Calculated properties

Task: estimate the LAK on r2SCAN geometries result for a Zn atom (bonded to 4 O; to 5 O without the defect; 2.95 Å from the defect) at interstitial H (charge -1; as H on metal; nearest metals Zn at 1.7 Å, In at 1.9 Å, In at 2.8 Å, Zn at 2.8 Å and Zn at 2.9 Å) in amorphous In-Zn oxide (In:Zn = 1:5) (remark: such values missed their lab check; a learned potential made the glass; usually not the lowest form at this charge).
Answer: nuclear quadrupole coupling constant C_Q of ⁶⁷Zn 19.0 MHz

Q: What does HSE06 give for H_i in the interface region of Al2O3 on As-terminated GaAs(001) (8.8 Å into the GaAs from interface 1, the upper As-terminated (001) face of GaAs against Al2O3, bonded to 1 As + 1 Ga at charge +1, bonded to 1 Ga at charge -1) (remark: one site in one model)?
A: The net spin magnetic moment in charge state -1 is 0.00 Bohr magnetons, the nearest-neighbour distance of the H atom (H–Ga), q = -1 is 1.666 angstrom and the IAO-based partial atomic charge on H at total charge -1 is -0.19 e.

Q: What does ωB97M-V/SMD//B3LYP-D4 give for the scission of the B–O bond in the borosilicate glass model cluster B(OH)2-OSi(OH)3 by aqueous HF2⁻ (with 2 extra explicit water molecules and 1 M etchant, via an associative route) (remark: this method missed its lab check; the change with temperature is unreliable)?
A: The Gibbs free energy barrier at 80 °C (largest rise from the reactants or any preceding minimum) is 56.4 kJ mol⁻¹ and the log₁₀(k_TST/s⁻¹) per bond (80 °C, [etchant] = 1 M) is 4.5.

Task: estimate the ωB97X-D3(BJ) result for the product complex of the gas-phase silylation Ni(Me-amd)2 + SiH4 → Ni(Me-amd)(SiH3) + HMe-amd (singlet; HMe-amd: N,N'-dimethylacetamidine, Me-amd: N,N'-dimethylacetamidinate).
Answer: H–N distance (bond formed in the reaction) 1.01 angstrom and MBO(H–N) for the bond formed during the reaction 0.94

Q: What does PBEsol on rescaled r2SCAN geometries give for S trapped at a vacancy of Al in TiAlN2 [I41/amd] (S next to 2 N, one Ti atom moved from its own site to a site of Al, including the vacancy's formation, S taken from H2S with release of H2, removed Al referred to the pure element) (remark: not checked against measurements)?
A: The solution energy E_sol excluding zero-point energy is 6.21 eV and the heat of solution with the ZPE correction calculated in r2SCAN is 6.15 eV.

Task: estimate the HSE06 on r2SCAN geometries result for an In atom (bonded to 6 O at 2.09 to 2.32 Å) in a-InGaO (In:Ga = 1:2) (melt-quench model no. 7, without defects) (remark: such values missed their lab check, which had only other elements; a learned potential made the glass).
Answer: quadrupole coupling constant C_Q of ¹¹⁵In 270 MHz

Q: What does HSE06 give for substitutional N on the O site adjacent to substitutional Ca on the Al site in corundum (aluminum(III) oxide) (charge -1, spin 1/2, about C1 symmetry, nucleus: O with 4 Al at 1.85 to 1.99 Å, 2.59 Å from the atom with the most spin)?
A: The principal component of A(¹⁷O) with the smallest absolute value is -6.60 MHz, the ¹⁷O principal hyperfine coupling constant (middle by magnitude) is -6.64 MHz, the ¹⁷O principal hyperfine coupling constant (largest in magnitude) is -27.3 MHz and the core-polarisation term of the isotropic ¹⁷O HFCC is 5.32 MHz.

Q: What does rev-vdW-DF2 give for SiH2I2 adsorbed on (112)-oriented, Si-terminated tetragonal WSi2 after prior adsorption of 5.6 I atoms/nm² (simulation cell of 1.24 nm² in the surface plane) (remark: this method missed its lab check on clean surfaces; the surface itself rearranges; the layer has a lower arrangement that the search missed; may include a further rebuilding of the surface)?
A: The E_ads (negative if bound) is -0.50 eV and the change in adsorption energy relative to the clean surface (positive = weaker binding) is 0.13 eV.

Task: estimate the r2SCAN molecular dynamics result for the recoil ejection of Hf from the surface of surface of amorphous HfO2, initially bare, where 0.8 O per nm² are each replaced by 2 Cl (kick along the outward normal to the Hf atom, which has 5 Hf-O and 1 Hf-Cl bonds to the surface and lies 1.50 Å below the highest atom, 1.19 nm² cell at 0 K, one trajectory after a recoil of 18.69 eV, the departing fragment being the kicked atoms with any ligands that hung on them, less any that have broken away) (remark: a learned potential made the glass).
Answer: E_kin,n of the outgoing fragment at 113.92 fs 2.44 eV, E_kin,n of the outgoing fragment at 150.38 fs 2.00 eV, E_kin,n of the outgoing fragment at 183.37 fs 1.65 eV, E_kin,n of the outgoing fragment at 226.39 fs 0.87 eV and E_kin,n of the outgoing fragment at 286.26 fs 0.80 eV

Q: What does r2SCAN+rVV10//rev-vdW-DF2 give for the ε-TaN(10-11) surface reaction Ta(CH3)2(NH2)Cl2(ad) + H(ad) → Ta(CH3)(NH2)Cl2(ad) + CH4(ad) (N termination) (remark: the same calculation in rev-vdW-DF2 missed its lab check; a bond is so stretched that an adsorbate may be little more than its pieces; the barrier may be far too high, as the path may not begin at the reactant's lowest pose)?
A: The ΔE‡ from the separately adsorbed reactants is 1.75 eV.

Task: estimate the HISS result for one H sitting in an O vacancy of amorphous In-Nb oxide having In:Nb = 5:1 (remark: a learned potential made the glass; not checked against measurements).
Answer: SD over sites of the lowest one-hop barrier from H on a metal to a hydroxyl, charge state +1 0.82 eV and standard deviation among sites of the lowest barrier to a single H jump between cations, q = +1 0.64 eV

Q: What does rev-vdW-DF2 give for the band of the symmetric Ti-F stretch of F bonded to three Ti (the higher in wavenumber of 2 such; one mode per cell) on TiN(111), with a full layer of F in the places of the next N (lateral cell size 0.9 nm²) (remark: not checked against measurements; an idealized termination)?
A: The infrared intensity I⊥ (per cell, field perpendicular to the surface plane) is 110 km/mol.

Task: estimate the RPBE//r2SCAN+rVV10 result for the reaction AsH2C(CH3)3(g) → AsHC(CH3)3* + H* (dissociative adsorption) at the two atoms of one dimer (bare As and bare As) on clean GaAs(001)-c(4×4)β surface (middle dimer of the dimer group, 1.28 nm² slab cell) (remark: r2SCAN+rVV10 missed its lab check on barriers; other bonds change too).
Answer: barrier for the reverse reaction 0.60 eV

Q: What does r2SCAN molecular dynamics give for one impact of a neutral 35 eV Ar atom on reconstructed amorphous SiO2 with F (normal incidence, aim point 0.1 Å from the highest-lying Si, line–atom distances 0.89 Å (F, 0.8 Å above top) and 0.10 Å (Si, 0.4 Å below top), 0 K slab) (remark: one trajectory, not a mean; a learned potential made the glass)?
A: The maximum E_recoil over all F atoms of the slab is 14.55 eV.

Task: estimate the result of a mean-field microkinetic model on r2SCAN+rVV10//rev-vdW-DF2 (worse than guessing on published processes) for the Ir(C2H4)2Cp/O2/NH3 thermal ALD process for Ir on Ir(111) (doses: 10 Pa for 2 s then 100 Pa for 10 s then 100 Pa for 10 s, with 5 s purges) (remark: this model missed its lab check; the model has no sink for the precursor's carbon, so any that stays limits growth; no growth of Ir; that may be false, as this functional puts deposition too far uphill).
Answer: net Ir GPC at 200 °C 0.024 atoms/nm²

Task: estimate the optB88-vdW//rev-vdW-DF2 result for AlH(CH3)2I on θ-CuAl2(101), Al/Cu termination (remark: the same calculation in rev-vdW-DF2 missed its lab check; a bond is so stretched that an adsorbate may be little more than its pieces; some starts fell apart, so it may be short-lived).
Answer: formation energy referenced to solid Al and gas-phase CH4, HI and H2 -1.50 eV